Simulation summary

crystal & system & functional & remark & result \\
\hline
substitutional Y on an Hf site near the amorphous HfO$_2$/amorphous InGaZn$_4$O$_7$ interface & 0.7 Å from interface 1 in a-HfO$_2$, coordinated by 5 O & HSE06 & one site in one model; a metastable level; involves a charge at which the stack's own anions bond to each other; this method missed its lab check & thermodynamic transition level ε(+1/0) relative to the valence band maximum of amorphous InGaZn$_4$O$_7$ 1.72 eV; energy from the +1/0 transition level up to the amorphous InGaZn$_4$O$_7$ CBM 0.76 eV; thermodynamic transition level ε(+1/0) relative to the valence band maximum of amorphous HfO$_2$ 1.44 eV; energy from the +1/0 transition level up to the amorphous HfO$_2$ CBM 4.11 eV \\
vacant O site with NH introduced, near the interface of amorphous Al$_2$O$_3$ on amorphous InGaZn$_4$O$_7$ & 0.2 Å from interface 1 on the amorphous Al$_2$O$_3$ side & TASK & one site in one model; a metastable level in HSE06; the passivant doesn't stay bonded at the defect; the same calculation in HSE06 missed its lab check & thermodynamic transition level ε(-1/-2) relative to the valence band maximum of amorphous InGaZn$_4$O$_7$ 1.29 eV \\